First-principles data

Compound & System & Method & Remark & Result \\
\hline
attack of HF(aq) that breaks the Si–N bond of Si(NH₂)(OH)₂-NH₂ (a cluster representing silicon nitride) & microsolvated by 3 extra waters, 1 mol/L etchant, associative route & DLPNO-CCSD(T)/CBS//B3LYP-D4 plus ωB97M-V/SMD solvation & this method missed its lab check & Gibbs energy of the reactant complex relative to the separated reactants (25 °C) -10.2 kJ/mol; Gibbs energy of the first transition state relative to the separated reactants (Si-F forms, 25 °C) 17.1 kJ/mol; Gibbs energy of the intermediate relative to the separated reactants (adduct, 25 °C) -47.7 kJ/mol; Gibbs energy of the second transition state relative to the separated reactants (Si-N breaks, 25 °C) -32.5 kJ/mol; Gibbs energy of the product complex relative to the separated reactants (25 °C) -91.8 kJ/mol \\
the aqueous cleavage of the Ge-H bond of GeH(GeH3)2-H (a cluster model of germanium) by acid hydrolysis with H3O⁺ & 3 further explicit waters, etchant at 1 mol/L, direct path with no adduct & r²SCAN-D4/SMD//B3LYP-D4 & this method missed its lab check & Gibbs energy of the reactant complex relative to the separated reactants (25 °C) 32.0 kJ/mol; Gibbs energy of the transition state relative to the separated reactants (Ge-O forms, Ge-H breaks and 2 H transfers, 25 °C) 129.7 kJ/mol; Gibbs energy of the product complex relative to the separated reactants (25 °C) 28.0 kJ/mol \\
cleavage of the Si–H bond in Si(SiH₃)₂F-H (Si cluster model) by aqueous OH⁻ & microsolvated by 3 extra waters, 1 mol/L etchant, associative route & PBE0-D3(BJ)/SMD//B3LYP-D4 & this method missed its lab check & Gibbs energy of the reactant complex relative to the separated reactants (25 °C) 37.6 kJ/mol; Gibbs energy of the intermediate relative to the separated reactants (adduct, 25 °C) -11.4 kJ/mol; Gibbs energy of the second transition state relative to the separated reactants (Si-H breaks and 2 H transfers, 25 °C) 25.9 kJ/mol; Gibbs energy of the product complex relative to the separated reactants (25 °C) -84.7 kJ/mol \\
attack of HCl(aq) that breaks the Si–N bond of Si(OH)₃-N(SiH₃)₂ (a cluster representing silicon nitride) & explicit solvation by 3 extra waters, 1 molar etchant in preassociated form, direct channel, not via an adduct & r²SCAN-D4/SMD//B3LYP-D4 & this method missed its lab check & Gibbs energy of the reactant complex relative to the separated reactants (25 °C) 12.6 kJ/mol; Gibbs energy of the transition state relative to the separated reactants (Si-Cl forms and Si-N breaks, 25 °C) 64.2 kJ/mol; Gibbs energy of the product complex relative to the separated reactants (25 °C) 20.4 kJ/mol \\
attack of HF(aq) that breaks the Si–N bond of Si(OH)F₂-NHSiH₃ (a cluster representing silicon nitride) & microsolvated by 3 extra waters, 1 mol/L etchant, associative route & DLPNO-CCSD(T)/CBS//B3LYP-D4 plus ωB97M-V/SMD solvation & this method missed its lab check & Gibbs energy of the reactant complex relative to the separated reactants (25 °C) 24.9 kJ/mol; Gibbs energy of the first transition state relative to the separated reactants (Si-F forms and 2 H transfers, 25 °C) 44.8 kJ/mol; Gibbs energy of the first intermediate relative to the separated reactants (adduct, 25 °C) 14.5 kJ/mol; Gibbs energy of the second transition state relative to the separated reactants (H transfer, 25 °C) 21.9 kJ/mol; Gibbs energy of the second intermediate relative to the separated reactants (adduct, 25 °C) -17.6 kJ/mol; Gibbs energy of the product complex relative to the separated reactants (25 °C) -42.8 kJ/mol \\
attack of HF(aq) that breaks the Si–N bond of Si(NH₂)₂F-NHSiH₃ (a cluster representing silicon nitride) & no further explicit waters, etchant at 1 mol/L, associative path & ωB97M-V/SMD//B3LYP-D4 & this method missed its lab check & Gibbs energy of the reactant complex relative to the separated reactants (25 °C) -7.2 kJ/mol; Gibbs energy of the first transition state relative to the separated reactants (Si-F forms and H transfer, 25 °C) 49.1 kJ/mol; Gibbs energy of the intermediate relative to the separated reactants (adduct, 25 °C) -41.4 kJ/mol; Gibbs energy of the second transition state relative to the separated reactants (Si-N breaks, 25 °C) -40.8 kJ/mol; Gibbs energy of the product complex relative to the separated reactants (25 °C) -49.1 kJ/mol \\
the aqueous cleavage of the Si-O bond of SiF3-OSi(OH)3 (a cluster model of SiO2) by acid hydrolysis with H3O⁺ & 3 further explicit waters, etchant at 1 mol/L, associative path & DLPNO-CCSD(T)/CBS//B3LYP-D4 plus ωB97M-V/SMD solvation & this method missed its lab check; probably too high, as the hydronium must stay beside the bond & Gibbs energy of the reactant complex relative to the separated reactants (25 °C) 38.4 kJ/mol; Gibbs energy of the first transition state relative to the separated reactants (Si-O forms, 25 °C) 62.8 kJ/mol; Gibbs energy of the first intermediate relative to the separated reactants (adduct, 25 °C) 54.0 kJ/mol; Gibbs energy of the second transition state relative to the separated reactants (2 H transfers, 25 °C) 72.2 kJ/mol; Gibbs energy of the second intermediate relative to the separated reactants (adduct, 25 °C) 69.6 kJ/mol; Gibbs energy of the third transition state relative to the separated reactants (H transfer, 25 °C) 83.1 kJ/mol \\
F⁻-induced Si–Ge bond scission in the SiGe model cluster Si(GeH₃)₂F-GeH₃ in water & microsolvated by 3 extra waters, 1 mol/L etchant, associative route & ωB97M-V/SMD//B3LYP-D4 & this method missed its lab check & Gibbs energy of the reactant complex relative to the separated reactants (25 °C) 32.4 kJ/mol; Gibbs energy of the first intermediate relative to the separated reactants (adduct, 25 °C) 8.3 kJ/mol; Gibbs energy of the second transition state relative to the separated reactants (Si-Ge breaks, 25 °C) 41.2 kJ/mol; Gibbs energy of the second intermediate relative to the separated reactants (with the bond broken and a new group on the center, 25 °C) 39.7 kJ/mol; Gibbs energy of the third intermediate relative to the separated reactants (with the bond broken and a new group on the center, 25 °C) 44.2 kJ/mol; Gibbs energy of the fourth transition state relative to the separated reactants (H transfer, 25 °C) 51.6 kJ/mol \\
the aqueous cleavage of the Ge-H bond of GeH2(SiH3)-H (a cluster model of SiGe) by HF2⁻ & 3 further explicit waters, etchant at 1 mol/L, direct path with no adduct & LC-ωPBE-D3(BJ)/SMD//B3LYP-D4 & this method missed its lab check & Gibbs energy of the reactant complex relative to the separated reactants (25 °C) 28.7 kJ/mol; Gibbs energy of the transition state relative to the separated reactants (Ge-F forms, Ge-H breaks and H transfer, 25 °C) 136.1 kJ/mol; Gibbs energy of the product complex relative to the separated reactants (25 °C) 27.3 kJ/mol \\
Si(CH₃)(OH)₂–OSiH₃ + F⁻(aq) (Si–O cleavage, low-k OSG cluster model) & microsolvated by 3 extra waters, 1 mol/L etchant, associative route & LC-ωPBE-D3(BJ)/SMD//B3LYP-D4 & this method missed its lab check & Gibbs energy of the reactant complex relative to the separated reactants (25 °C) 23.8 kJ/mol; Gibbs energy of the first transition state relative to the separated reactants (Si-F forms, 25 °C) 68.0 kJ/mol; Gibbs energy of the intermediate relative to the separated reactants (adduct, 25 °C) 52.4 kJ/mol; Gibbs energy of the second transition state relative to the separated reactants (Si-O breaks, 25 °C) 74.8 kJ/mol; Gibbs energy of the product complex relative to the separated reactants (25 °C) 42.8 kJ/mol \\
aq. HO₂⁻ oxidation of Ge(SiH₃)(OH)₂-SiH₃ (Ge-Si bond, cluster model for SiGe) & 2 additional explicit water molecules, 1 M etchant, stepwise oxidation & ωB97M-V/SMD//B3LYP-D4 & this method missed its lab check & Gibbs energy of the reactant complex relative to the separated reactants (25 °C) 20.6 kJ/mol; Gibbs energy of the first transition state relative to the separated reactants (Ge-O forms, 25 °C) 22.6 kJ/mol; Gibbs energy of the first intermediate relative to the separated reactants (adduct, 25 °C) 15.9 kJ/mol; Gibbs energy of the second transition state relative to the separated reactants (Si-O forms and Ge-O breaks, 25 °C) 32.2 kJ/mol; Gibbs energy of the second intermediate relative to the separated reactants (with the bond whole, 25 °C) -0.6 kJ/mol; Gibbs energy of the third transition state relative to the separated reactants (Ge-Si breaks, 25 °C) 20.9 kJ/mol \\
reaction of the OH⁻ anion with VO(OH)₂–OVO(OH)₂ (model compound for V₂O₅) that cleaves the V–O linkage in water & 3 extra explicit H2O, [etchant] = 1 M, hydrolysis pathway & r²SCAN-D4/SMD//B3LYP-D4 & this method missed its lab check; includes the metal's uptake of water; the metal may hold too few waters; forms with a further bridge, which can be much lower, were left out & Gibbs energy of the reactant complex relative to the separated reactants (25 °C) -72.9 kJ/mol; Gibbs energy of the transition state relative to the separated reactants (V-O breaks, 25 °C) -27.7 kJ/mol; Gibbs energy of the product complex relative to the separated reactants (25 °C) -49.6 kJ/mol \\
Si-N bond breaking in silicon oxynitride (modeled by the cluster Si(OSiH₃)(NH₂)₂-NHSiH₃) by H2O with assistance from H₃PO₄ in aqueous solution & microsolvated by 3 extra waters, 1 mol/L etchant, associative route & PBE0-D3(BJ)/SMD//B3LYP-D4 & this method missed its lab check & Gibbs energy of the reactant complex relative to the separated reactants (25 °C) -7.1 kJ/mol; Gibbs energy of the first intermediate relative to the separated reactants (adduct, 25 °C) -23.0 kJ/mol; Gibbs energy of the second transition state relative to the separated reactants (2 H transfers, 25 °C) -19.4 kJ/mol; Gibbs energy of the second intermediate relative to the separated reactants (adduct, 25 °C) -54.4 kJ/mol; Gibbs energy of the third transition state relative to the separated reactants (Si-O forms, 25 °C) -4.6 kJ/mol; Gibbs energy of the third intermediate relative to the separated reactants (adduct, 25 °C) -39.9 kJ/mol \\
silicon–carbon bond scission by the OH⁻ ion in water for SiC or SiCO modeled as the cluster Si(CH₂SiH₃)(OH)₂-CH₂SiH₃ & microsolvated by 3 extra waters, 1 mol/L etchant, associative route & ωB97M-V/SMD//B3LYP-D4 & this method missed its lab check & Gibbs energy of the reactant complex relative to the separated reactants (25 °C) -8.9 kJ/mol; Gibbs energy of the first transition state relative to the separated reactants (Si-O forms, 25 °C) 54.7 kJ/mol; Gibbs energy of the intermediate relative to the separated reactants (adduct, 25 °C) 39.4 kJ/mol; Gibbs energy of the second transition state relative to the separated reactants (Si-C breaks and H transfer, 25 °C) 101.9 kJ/mol; Gibbs energy of the product complex relative to the separated reactants (25 °C) -89.0 kJ/mol \\
the aqueous cleavage of the Ge-Ge bond of GeH(SiH3)2-GeH3 (a cluster model of SiGe) by F⁻ & 3 further explicit waters, etchant at 1 mol/L, direct path with no adduct & LC-ωPBE-D3(BJ)/SMD//B3LYP-D4 & this method missed its lab check & Gibbs energy of the reactant complex relative to the separated reactants (25 °C) 36.5 kJ/mol; Gibbs energy of the first transition state relative to the separated reactants (Ge-F forms, Ge-O forms and Ge-Ge breaks, 25 °C) 171.7 kJ/mol; Gibbs energy of the intermediate relative to the separated reactants (with the bond broken and a new group on the center, 25 °C) 167.3 kJ/mol; Gibbs energy of the second transition state relative to the separated reactants (H transfer, 25 °C) 178.9 kJ/mol; Gibbs energy of the product complex relative to the separated reactants (25 °C) 81.2 kJ/mol \\
oxidation of the Ge–Ge bond in the Ge model cluster GeH₂(GeH₃)-GeH₃ by aqueous H₂SO₅ & 3 extra explicit H2O, preassociated etchant at 1 mol/L, concerted oxidation & r²SCAN-D4/SMD//B3LYP-D4 & this method missed its lab check & Gibbs energy of the reactant complex relative to the separated reactants (25 °C) 28.9 kJ/mol; Gibbs energy of the transition state relative to the separated reactants (2 Ge-O bonds form, Ge-Ge breaks and O-O breaks, 25 °C) 85.5 kJ/mol; Gibbs energy of the product complex relative to the separated reactants (25 °C) -339.7 kJ/mol \\
the aqueous cleavage of the In-O bond of In(OH)2(H2O)-OSn(OH)3 (a cluster model of an oxide of In, Ga, Zn or Sn, such as IGZO or ITO) by F⁻ & 3 further explicit waters, etchant at 1 mol/L, a path on which the metal first binds the new group & PBE0-D3(BJ)/SMD//B3LYP-D4 & this method missed its lab check; includes the metal's uptake of water; the metal may hold too few waters; forms with a further bridge, which can be much lower, were left out & Gibbs energy of the reactant complex relative to the separated reactants (25 °C) -68.1 kJ/mol; Gibbs energy of the first transition state relative to the separated reactants (In-F forms, 25 °C) -47.7 kJ/mol; Gibbs energy of the intermediate relative to the separated reactants (with the bond whole and a new group other than water on the metal, 25 °C) -80.4 kJ/mol; Gibbs energy of the second transition state relative to the separated reactants (In-O breaks, 25 °C) -45.4 kJ/mol; Gibbs energy of the product complex relative to the separated reactants (25 °C) -60.9 kJ/mol \\
the aqueous cleavage of the Ge-Ge bond of GeF3-GeH3 (a cluster model of germanium) by water & 3 further explicit waters, in pure water, associative path & ωB97M-V/C-PCM//B3LYP-D4 & this method missed its lab check & Gibbs energy of the reactant complex relative to the separated reactants (25 °C) 37.2 kJ/mol; Gibbs energy of the first intermediate relative to the separated reactants (adduct, 25 °C) 7.3 kJ/mol; Gibbs energy of the second intermediate relative to the separated reactants (adduct, 25 °C) 20.1 kJ/mol; Gibbs energy of the third transition state relative to the separated reactants (Ge-Ge breaks and 2 H transfers, 25 °C) 195.4 kJ/mol; Gibbs energy of the product complex relative to the separated reactants (25 °C) 27.6 kJ/mol \\
oxidation of the Ge–Ge bond in the Ge model cluster GeH(GeH₃)₂-GeH₃ by aqueous H₂O₂ & +3 explicit H2O, 1 M etchant, 1-step oxidation & PBE0-D3(BJ)/SMD//B3LYP-D4 & this method missed its lab check & Gibbs energy of the reactant complex relative to the separated reactants (25 °C) 25.4 kJ/mol; Gibbs energy of the transition state relative to the separated reactants (2 Ge-O bonds form, Ge-Ge breaks, O-O breaks and 4 H transfers, 25 °C) 151.3 kJ/mol; Gibbs energy of the product complex relative to the separated reactants (25 °C) -308.3 kJ/mol \\
aqueous oxidation of the Si-H bond of Si(NH2)3-H (a cluster model of hydrogen-rich nitride or polysilazane) by peracetic acid & 3 additional explicit water molecules, 1 M etchant, stepwise oxidation & ωB97M-V/SMD//B3LYP-D4 & this method missed its lab check & Gibbs energy of the reactant complex relative to the separated reactants (25 °C) 14.5 kJ/mol; Gibbs energy of the intermediate relative to the separated reactants (adduct, 25 °C) -20.9 kJ/mol; Gibbs energy of the second transition state relative to the separated reactants (H-O forms, Si-H breaks and O-O breaks, 25 °C) 33.1 kJ/mol; Gibbs energy of the product complex relative to the separated reactants (25 °C) -521.8 kJ/mol \\
F⁻-induced Y–O bond scission in the Y₂O₃ model cluster YCl₂(H₂O)-OY(OH)₂(H₂O) in water & 3 additional explicit water molecules, 1 M etchant, pathway in which the metal first binds the incoming group & r²SCAN-D4/SMD//B3LYP-D4 & this method missed its lab check; includes the metal's uptake of water; the metal may hold too few waters; forms with a further bridge, which can be much lower, were left out & Gibbs energy of the reactant complex relative to the separated reactants (25 °C) -90.8 kJ/mol; Gibbs energy of the first transition state relative to the separated reactants (Y-F forms, 25 °C) -62.4 kJ/mol; Gibbs energy of the intermediate relative to the separated reactants (with the bond whole and a new group other than water on the metal, 25 °C) -103.6 kJ/mol; Gibbs energy of the second transition state relative to the separated reactants (Y-O breaks, 25 °C) -57.3 kJ/mol; Gibbs energy of the product complex relative to the separated reactants (25 °C) -63.2 kJ/mol \\
the aqueous cleavage of the Si-O bond of Si(OSiH3)2(OH)-OSiH3 (a cluster model of SiO2) by water (helped by acetic acid) & 3 further explicit waters, etchant at 1 mol/L, associative path & LC-ωPBE-D3(BJ)/SMD//B3LYP-D4 & this method missed its lab check & Gibbs energy of the reactant complex relative to the separated reactants (25 °C) 14.7 kJ/mol; Gibbs energy of the first transition state relative to the separated reactants (Si-O forms, 25 °C) 63.6 kJ/mol; Gibbs energy of the intermediate relative to the separated reactants (adduct, 25 °C) 53.8 kJ/mol; Gibbs energy of the second transition state relative to the separated reactants (Si-O breaks and 2 H transfers, 25 °C) 81.1 kJ/mol; Gibbs energy of the product complex relative to the separated reactants (25 °C) 29.5 kJ/mol \\
H₃PO₄-induced splitting of InCl₂(H₂O)-PH₂ (InP model cluster) at its In–P bond under aqueous conditions & 3 additional explicit water molecules, 1 M etchant, pathway in which the metal first binds the incoming group & ωB97M-V/SMD//B3LYP-D4 & this method missed its lab check; includes the metal's uptake of water; the metal may hold too few waters & Gibbs energy of the reactant complex relative to the separated reactants (25 °C) 17.4 kJ/mol; Gibbs energy of the first transition state relative to the separated reactants (In-O forms, 25 °C) 31.0 kJ/mol; Gibbs energy of the first intermediate relative to the separated reactants (with the bond whole and a new group other than water on the metal, 25 °C) -4.2 kJ/mol; Gibbs energy of the second transition state relative to the separated reactants (2 H transfers, 25 °C) 55.7 kJ/mol; Gibbs energy of the second intermediate relative to the separated reactants (with the bond whole and a new group other than water on the metal, 25 °C) -12.8 kJ/mol; Gibbs energy of the third transition state relative to the separated reactants (In-P breaks, 25 °C) 10.2 kJ/mol \\
aqueous Ge–Ge bond scission in the Ge model cluster GeH(OH)₂–GeH₃ by HF & microsolvated by 3 extra waters, 1 mol/L etchant, associative route & PBE0-D3(BJ)/SMD//B3LYP-D4 & this method missed its lab check & Gibbs energy of the reactant complex relative to the separated reactants (25 °C) 15.5 kJ/mol; Gibbs energy of the first intermediate relative to the separated reactants (adduct, 25 °C) 57.5 kJ/mol; Gibbs energy of the second transition state relative to the separated reactants (Ge-Ge breaks, 25 °C) 139.6 kJ/mol; Gibbs energy of the second intermediate relative to the separated reactants (with the bond broken and a new group on the center, 25 °C) 130.2 kJ/mol; Gibbs energy of the product complex relative to the separated reactants (25 °C) 12.8 kJ/mol \\